Ag8Pb (space group I4/mmm, no. 139)
functional: r²SCAN
density: 10.68 g/cm3
average distance from each atom to its closest neighbor: 2.875 Å
cell parameter a: 8.917 Å
lattice parameter c: 4.185 Å
mean Pb-site bond distance (CN = 12): 3.026 Å

Ta4AlW5 (space group P4/mmm, no. 123)
functional: r²SCAN
density: 16.78 g/cm3
average distance from each atom to its closest neighbor: 2.768 Å
cell parameter a: 3.277 Å
lattice parameter c: 15.39 Å
mean Al-site bond distance (CN = 8): 2.686 Å